Computed values

* beryllium mercury zinc telluride (Be2HgZnTe4) (Cm, no. 8): r2SCAN+SOC (remark: doubtful: it includes the strain energy of another functional's geometry) ΔEf -0.4 eV per atom
* Ba2CaSeO6 (Fm-3m): GGA-PBEsol ΔEf -2.3 eV per atom
* rubidium gallium fluoride (Rb2GaF5) (P4/mmm, no. 123), in the unit cell of K2GaF5: GGA-PBEsol static relative permittivity 5
* intermetallic ScTiAu4Al2 (P4/mmm, no. 123): DFT-LDA lowest zone-center optical phonon frequency (negative if imaginary) 31.64 cm^-1